crystal & symmetry & case & method & remark & result \\
\hline
unsupported 2-cation-layer (111) slab cleaved from ferroelectric o-ZrO$_2$ (Pca21) & - & polar axis c, with 4 H2O taken up on each face per 46 Å² cell & r²SCAN+rVV10 & not checked against measurements & interplanar spacing of cation planes 1 and 2, indexed from the surface the polarization points toward 3.002 angstrom \\
polar orthorhombic (Pca21) HfO2 with Co on 6.25% of the cation sites and compensating vacancies on 3.12% of the O sites & - & stress-free, one quasi-random Hf30Co2O62 cell, uniform polarization reversal with the polar and spacer layers swapping roles & HSE06 on r²SCAN+rVV10 geometries & not checked against measurements & ferroelectric switching barrier 68.1 meV per formula unit \\
bulk solid CdF$_2$ & Fm-3m & etch reaction CdF2(s) + CH4(g) → CdF(CH3)(g) + HF(g) & HSE06-D3(BJ)//r²SCAN+rVV10 & only r2SCAN+rVV10 has a lab check's verdict & total reaction energy per atom removed 3.30 eV \\
reaction Mo(N(CH3)2)4* → Mo(CH3NCH2)(N(CH3)2)3* + H* on Mo(110) precovered with 4.6 H per nm² & - & 1.75 nm² cell & harmonic transition-state theory on r²SCAN+rVV10//rev-vdW-DF2 & the same calculation in rev-vdW-DF2 missed its lab check on clean surfaces' barriers; may be too fast, as any rise to the separated fragments isn't counted & log10 k$_f$(200 °C) in s⁻¹ 9.9; log10 k$_f$(300 °C) in s⁻¹ 10.4; log10 k$_f$(400 °C) in s⁻¹ 10.7; log10 γ (reaction probability per gas-phase collision with the surface, no blocking by the layer, 300 °C) 0.0 \\
organosilicate glass (SiCOH) with two methyl groups to three Si (modelled as Si27C18O45H54) & - & one Ar atom & transition-state theory on r²SCAN on r²SCAN+rVV10 geometries & not checked against measurements; the glass is a bond-switching model; uncertain by an order of magnitude or more; a real film may be far more permeable; in some cells what the saddle joins is unconfirmed, or the top is approximate, as no saddle converged & log10 of the permeability coefficient in mol/(m·s·Pa) at infinite dilution and 25 °C, median over 5 simulation cells -19.5; log10 of the permeability coefficient in mol/(m·s·Pa) at infinite dilution and 200 °C, median over 5 simulation cells -17.3; log10 of the permeability coefficient in mol/(m·s·Pa) at infinite dilution and 400 °C, median over 5 simulation cells -16.2 \\
oxygen vacancy in amorphous Ga–Zn–O (Ga:Zn = 1:2) & - & mean over O sites bonded to 3 Ga & r²SCAN & a learned potential made the glass; not checked against measurements & energy relative to the average O site, charge +2 0.15 eV \\
HfZrO4 & Cmmm & P on Hf's site, with the pure elements as reservoirs & HSE06 & a hybrid suits this metal reservoir poorly; not checked against measurements & formation energy for E$_F$ in the middle of the band gap 6.44 eV; ground-state defect charge for E$_F$ − E$_V$ = E$_g$/2 1 e; formation energy (charge +1, Fermi level at VBM) 3.78 eV; formation energy (charge -1, Fermi level at VBM) 10.86 eV \\
amorphous InGaZnO4 & - & In atom (bonded to 5 O; 3.30 Å from the defect) at an O vacancy holding one H (charge +1; as H on metal; the missing O was bonded to 1 Ga and 2 Zn; nearest metals Zn at 1.9 Å, Zn at 2.1 Å, Ga at 2.1 Å, Zn at 2.8 Å and In at 3.3 Å) & LAK on r²SCAN geometries & such values missed their lab check, which had only other elements; a learned potential made the glass; includes a lasting rearrangement of the glass & QCC C_Q for In-115 -229 MHz \\
H-covered AlN(0001)-2×2 with N adatoms & - & reaction Mg(C5H5)2(g) + H* → MgC5H5* + C5H6(g) (exchange with a surface group; the molecule's C atom bonds to the surface group's H atom, and the rest of the molecule stays on the surface) at a surface N adatom, 1.00 nm² cell & r²SCAN+rVV10 & the saddle covers only a later part of the step & d(C–H) at the TS (bond formed) 1.32 angstrom; length of the shortest of 5 scissile Mg–C bonds in the TS geometry 2.45 angstrom; TS bond length r(Mg–C), longest of 5 bonds broken in the reaction 3.55 angstrom; R(N-H) in the transition-state geometry, bond broken 1.54 angstrom; lower bound on the imaginary mode frequency at the first-order saddle point 994 cm^-1 \\
S–Ar pair (neutral atoms, isolated) & - & lowest electronic state found, relative to the separate atoms & scalar-relativistic r²SCAN & not checked against measurements & interaction energy ΔE$_{int}$ at 1 Å 82.13 eV; interaction energy ΔE$_{int}$ at 1.1 Å 52.03 eV; interaction energy ΔE$_{int}$ at 1.2 Å 32.87 eV; interaction energy ΔE$_{int}$ at 1.3 Å 20.80 eV; interaction energy ΔE$_{int}$ at 1.4 Å 13.23 eV; interaction energy ΔE$_{int}$ at 1.5 Å 8.504 eV \\
SiO$_2$(101) (α-cristobalite, single SiOH: 4.9 nm⁻²) & - & surface O atom (bonded to H and Si, and to In of the adsorbate; level with the adsorbate-free surface's top heavy atom) beside the adsorbed product of the step O-InMe2* + H2O → O-InMe(OH)* + CH4 (earlier: InMe3 binds at O-H and loses Me as CH4), coverage 0.61 per nm² & r²SCAN ΔSCF on r²SCAN+rVV10 geometries & its lab check passed, but had no case like this; the product may have lower forms & BE(O 1s) relative to E$_{vac}$ of the surface prior to adsorption (single-line experimental calibration) 539.49 eV; O 1s relative binding energy (substrate line set to zero) 1.51 eV; initial-state component of the O 1s binding energy shift with respect to the substrate line 1.34 eV; final-state component of the O 1s CLS (referenced to the substrate line) 0.17 eV \\
gaseous NiF(dmamp) & - & name: (1-dimethylamino-2-methyl-2-propoxo)fluoronickel & ωB97X-D3(BJ) & - & internuclear separation R(Ni–F) 1.783 angstrom; internuclear separation R(Ni–O) 1.783 angstrom; internuclear separation R(Ni–N) 2.058 angstrom; bond angle ∠(F–Ni–N) 102 deg; bond angle ∠(F–Ni–O) 168 deg; bond angle ∠(N–Ni–O) 90 deg \\
amorphous phase of In-Ga-Zn-O with 1:2:1 cation stoichiometry & - & Zn atom (bonded to 5 O at 1.96 to 2.27 Å), defect-free, quenched sample 3 & r²SCAN & such values missed their lab check; a learned potential made the glass; the sign means little, as η is near 1 & C_Q(⁶⁷Zn) 16.4 MHz; EFG asymmetry parameter η 0.90 \\
gas-phase reaction CH3CH(CH3)NCHCHO → CH3CHCH2 + NHCHCHO & - & - & PBE0-D3(BJ) & not checked against measurements & heat of reaction, ΔH, at 298 K 108.2 kJ/mol; reaction entropy ΔS at T = 298 K and p = 1 bar 176 J/(mol K) \\
amorphous phase of In-Ga-Zn-O with 1:4:1 cation stoichiometry & - & nearest metal to an H on metal at an O vacancy holding one H (charge -1; with two electrons trapped on metals) & HSE06 ΔSCF on r²SCAN geometries & not checked against measurements; a learned potential made the glass; some sites may ionize in a larger cell; some sites include a lasting rearrangement of the glass; most sites are probably less stable than at charge +1 & Ga 2p binding energy shift scatter (1σ, 6 sites where the selected atom is Ga) 0.33 eV \\
cleavage of the Al–O bond by H$_2$SO$_4$ in water for the Al(OH)$_2$(H$_2$O)-OAl(OH)$_2$(H$_2$O) cluster model of Al$_2$O$_3$ & - & 3 further explicit waters, etchant at 1 mol/L, its parts already together, a path on which the metal first binds the new group & ωB97M-V/C-PCM//B3LYP-D4 & this method missed its lab check; in ωB97M-V/SMD it lies below a neighboring minimum, so is no barrier from that side; includes the metal's uptake of water; the metal may hold too few waters; forms with a further bridge, which can be much lower, were left out & ΔG‡(TS1) vs. separated reactants (Al–O formation, 25 °C) -40.2 kJ/mol \\